DFT results

When CaMgTe₂ (#63) is calculated with PBEsol, the min. optical phonon freq. at Γ (imag. as negative) is 14.48 1/cm, the relative permittivity εr (electronic contribution, averaged over directions) is 7.022 and the static refractive index n(0) averaged over directions is 2.650.
When Al₄AsBi₃ (#215) is calculated with HSE06, the min. optical phonon freq. at Γ (imag. as negative) is 50.49 1/cm.
We ran r2SCAN on C₅Si₃ (#8) and found that its min. optical phonon freq. at Γ (imag. as negative) is 285.7 1/cm.
When Al₄GaNAs₄ (#82) is calculated with HSE06, the min. optical phonon freq. at Γ (imag. as negative) is 116.1 1/cm.
When InB₄P₅ (#44) is calculated with GFN1-xTB (tight binding) (remark: doubtful: it relaxed to a cell whose proportions differ from the given one's by over 8%), the min. optical phonon freq. at Γ (imag. as negative) is -119.3 1/cm.
When Be₂Zn₃S₂Se₃ (#160) is calculated with PET-OMat-S (machine-learned potential), the min. optical phonon freq. at Γ (imag. as negative) is 43.45 1/cm.
We ran PBEsol on MgNbCo₂ (#123) and found that its min. optical phonon freq. at Γ (imag. as negative) is 158.5 1/cm.
When HfZrSi2O8 (I-4) (+1.2% biaxial strain in the (001) plane) is calculated with PBEsol, the min. optical phonon freq. at Γ (imag. as negative) is 168.0 1/cm, the average κL at 300 K is 11.84 W m-1 K-1, the κL perpendicular to c at 300 K is 12.80 W m-1 K-1, the c-axis lattice thermal conductivity at 300 K is 9.924 W m-1 K-1 and the Tr(κL)/3 at 300 K with zero isotopic mass variance is 11.94 W m-1 K-1.
We ran PBEsol on InAl₂As₃ (#44) (ε_biax = -3.6% in the (001) plane) and found that its min. optical phonon freq. at Γ (imag. as negative) is 56.14 1/cm, its average κL at 300 K is 17.69 W m-1 K-1 and its Tr(κL)/3 at 300 K with zero isotopic mass variance is 17.71 W m-1 K-1.
We ran rVV10 on InAl₃P₃As (#156) and found that its min. optical phonon freq. at Γ (imag. as negative) is 54.64 1/cm.
When Ti2Cr (Cmcm) (-1.5% biaxial strain in the (001) plane, other dimensions held) is calculated with PBEsol, the min. optical phonon freq. at Γ (imag. as negative) is 115.8 1/cm.
When KRhTe₂ (#164) is calculated with AM05, the min. optical phonon freq. at Γ (imag. as negative) is 86.21 1/cm.
When PtPb₃SeTe₃ (#160) is calculated with SevenNet-l3i5 (machine-learned potential) (remark: doubtful: it relaxed to a cell whose proportions differ from the given one's by over 8%), the min. optical phonon freq. at Γ (imag. as negative) is 23.12 1/cm.
We ran r2SCAN on CsLuSTe (#160) and found that its min. optical phonon freq. at Γ (imag. as negative) is 51.55 1/cm, its relative permittivity εr (electronic contribution, averaged over directions) is 5.526, its static refractive index n(0) averaged over directions is 2.351 and its birefringence n∥ − n⊥ relative to the optic axis is -0.255.
We ran PBEsol on KCaAs (#129) and found that its min. optical phonon freq. at Γ (imag. as negative) is 49.76 1/cm, its relative permittivity εr (electronic contribution, averaged over directions) is 5.932 and its static refractive index n(0) averaged over directions is 2.436.
We ran PET-OMAD-S (machine-learned potential) on CuInGa₄S₈ (#111) and found that its min. optical phonon freq. at Γ (imag. as negative) is 62.56 1/cm, its average κL at 300 K is 7.150 W m-1 K-1, its κL perpendicular to c at 300 K is 7.978 W m-1 K-1, its c-axis lattice thermal conductivity at 300 K is 5.493 W m-1 K-1 and its Tr(κL)/3 at 300 K with zero isotopic mass variance is 7.232 W m-1 K-1.
When RaSrSTe (#160) is calculated with PET-MAD-S 1.6 (machine-learned potential), the min. optical phonon freq. at Γ (imag. as negative) is 59.25 1/cm.
When Bi2ScAlO6 (R-3) is calculated with PBEsol, the min. optical phonon freq. at Γ (imag. as negative) is 96.20 1/cm, the relative permittivity εr (electronic contribution, averaged over directions) is 6.487, the average κL at 300 K is 3.339 W m-1 K-1, the κL perpendicular to c at 300 K is 3.268 W m-1 K-1, the c-axis lattice thermal conductivity at 300 K is 3.482 W m-1 K-1 and the Tr(κL)/3 at 300 K with zero isotopic mass variance is 3.339 W m-1 K-1.
We ran B3LYP+SOC on RbAlPH (P63mc) and found that its min. optical phonon freq. at Γ (imag. as negative) is 57.97 1/cm.
We ran PBEsol on Hg₄ZnS₅ (#119) ([100] axis strained uniaxially by -0.5%) and found that its min. optical phonon freq. at Γ (imag. as negative) is 20.96 1/cm.
When 2H-copper aluminum dioxide (ε_biax = +0.8% in the (10-10) plane) is calculated with HSEsol, the min. optical phonon freq. at Γ (imag. as negative) is 76.05 1/cm.
We ran LDA on In₂GaAlTe₄ (#5) and found that its min. optical phonon freq. at Γ (imag. as negative) is 26.41 1/cm.
When HgScAu₂Si₂ (#187) (ε_biax = +3% in the (0001) plane) is calculated with HSE06, the min. optical phonon freq. at Γ (imag. as negative) is 54.36 1/cm.
We ran HSE06 on YIn₂ScN₄ (#6) (using the YIn₂GaN₄ cell parameters) and found that its min. optical phonon freq. at Γ (imag. as negative) is 83.73 1/cm.